Simulation summary

CaN2Ti [Pmmn, #59], P_N (6-fold site), 1 out of 16; DFT-HSE06; calculated largest energy gap near the Fermi level 1.627 eV; calculated energy gap between occupied and unoccupied states 1.627 eV